First-principles data

- Nb9AsO25 (P4/n), -3% uniaxial strain along [110]: HSEsol computed electronic band gap 3.70 eV
- Ba2NiGe2O7 (P-42_1m, No. 113): r2SCAN0 computed electronic band gap 4.35 eV